Computed values

## cobalt hafnium zirconium silicide Co4HfZrSi4 (C2/m, No. 12), (010) surface, 5.5 Å thick layer
MACE-MPA-0 (machine-learned potential) results
surface energy per unit area: 2.39 J/m2

## A-type lanthana, (10-11) surface, 8.9 Å thick layer
vdW-DF2 results
surface energy per unit area: 1.30 J/m2

## indium gallium aluminum phosphide InGaAl2P4 (Cm, No. 8), (010) surface, 5.9 Å thick layer
r²SCAN results
remark: doubtful: it includes the strain energy of another functional's geometry
surface energy per unit area: 0.96 J/m2

## intermetallic Ag2CuAl (I-4m2, No. 119), (100) surface, 3.8 Å thick layer
PBEsol results
surface energy per unit area: 1.27 J/m2

## hexagonal close-packed zirconium, (10-10) surface, 5.5 Å thick layer
EAM (force field) results
remark: doubtful: the cell's symmetry or starting geometry may have kept it from a lower structure
surface energy per unit area: 1.64 J/m2
experiment: Zr (α (hcp), P63/mmc): mean surface energy 1.9 J/m²

## orthorhombic MgSiN2 (Pna21), (010) surface, 13.0 Å film
PET-OMat-S+D3(BJ) (machine-learned potential) results
surface energy per unit area: 2.44 J/m2

## Ti2PBr (P-6m2), (11-20) surface, 8.4 Å film
PBE results
surface energy per unit area: 0.91 J/m2

## potassium platinum hydride K2PtH4 (I4/mmm, No. 139), (100) surface, 8.5 Å thick layer
PET-OMat-S (machine-learned potential) results
surface energy per unit area: 0.23 J/m2

## lutetium gold germanide LuAuGe (P63mc, No. 186), (11-20) surface, 6.5 Å thick layer
PET-OMat-S (machine-learned potential) results
surface energy per unit area: 1.16 J/m2

## Mg2Ni (I4/mcm), (101) surface, 9.9 Å film
LDA results
surface energy per unit area: 1.25 J/m2

## intermetallic Fe2Ni (P-3m1, No. 164), (10-10) surface, 16.8 Å thick layer
PET-OMat-S (machine-learned potential) results
surface energy per unit area: 2.25 J/m2

## calcium cadmium fluoride CaCdF4 (R-3m, No. 166), (11-20) surface, 7.6 Å thick layer
PET-MAD-S 1.6 (machine-learned potential) results
surface energy per unit area: 0.71 J/m2